Calculated properties

Al2AsSb [P-4m2, tetragonal], (001) biaxial strain, ε = -1% by PET-OMat-S (machine-learned potential) => minimum optical phonon frequency ω_min at the Γ point (imaginary modes negative) 75.86 cm⁻¹